Calculated properties

monoclinic PdPtSn (#11) by r²SCAN -> N(E) within ~0.4 eV of EF 0.255 states/eV per atom